We ran r2SCAN on tetragonal ScZrPt2SnBi [P-4m2] and found that its net magnetization is 0.0 μB/atom.